According to r2SCAN-D4 on a saddle from the learned potential OrbMol-v2, the gas-phase oxidative addition NbHCp2 + HCl → NbH2Cp2Cl (remark: not checked against measurements; DFT didn't confirm this saddle) has an E(TS) − E(separated reactants), triplet path of 144.8 kJ/mol. At the r2SCAN-D4 on a saddle from the learned potential OrbMol-v2 level, the gas-phase ligand exchange Mo(CH2CHCH2)Cp(CO)2 + SiH2I2 → MoCpI(CO)2 + SiH2ICH2CHCH2 (remark: not checked against measurements; DFT didn't confirm this saddle) shows a singlet TS electronic energy with respect to the isolated reactants of 115.4 kJ/mol. At the r2SCAN-D4 on a saddle from the learned potential OrbMol-v2 level, the gas-phase ligand exchange Rh(Me-amd)(CO)2 + Al(CH3)3 → Rh(CH3)(CO)2 + Al(Me-amd)(CH3)2 (Me-amd: N,N'-dimethylacetamidinate) (remark: not checked against measurements; DFT didn't confirm this saddle) shows an electronic energy of the transition state for step 2 of 2 on the singlet pathway relative to the separated reactants of -146.6 kJ/mol.